Simulation summary

Q: What does DFT (r2SCAN) give for the (10-12) surface of Zr3Nb2Ge3 (P63/mcm)?
A: The surface formation energy is 2.08 J/m^2.

Task: estimate the r²SCAN+rVV10 result for a (100)-oriented surface of tetragonal In2TeSe2 (I41md).
Answer: surface formation energy 0.49 J/m^2

Task: estimate the DFT (r2SCAN) result for the (103) surface of ScHfTiN3 (Imm2).
Answer: surface formation energy 1.53 J/m^2

Task: estimate the r²SCAN+rVV10 result for a (211)-oriented surface of cubic aluminum antimonide AlSb (Pm-3n).
Answer: surface formation energy 0.44 J/m^2

Task: estimate the DFT (r2SCAN) result for a (110)-oriented surface of wurtzite-derived Zn3MoN4.
Answer: surface formation energy 1.03 J/m^2

Task: estimate the r²SCAN+rVV10 result for a (10-11)-oriented surface of rhombohedral AsPO4 (R3) (remark: perhaps lowered by a distortion).
Answer: surface formation energy 0.69 J/m^2

Task: estimate the DFT (r2SCAN) result for the (001) surface of RbIrNbO6 (P2).
Answer: surface formation energy 0.93 J/m^2

Task: estimate the DFT (r2SCAN) result for the (102) surface of RuIr2ZnGa2Ge2 (Pnn2) (remark: may be polar).
Answer: surface formation energy 1.75 J/m^2